First-principles data

The C–Sn complex (C_i–Sn_C) in cubic diamond (C) (charge -1, Cs symmetry, atom: the defect's C, with 3 C as neighbours) was studied in r²SCAN (remark: the defect has a further local mode, which wasn't calculated), where its Einstein wavenumber ν̃_E in the stiffest direction with the remaining atoms held fixed equals 1484 cm^-1, its ν̃_E (intermediate-stiffness axis, all other atoms fixed) equals 1316 cm^-1 and its ν̃_E (softest axis, all other atoms fixed) equals 574 cm^-1.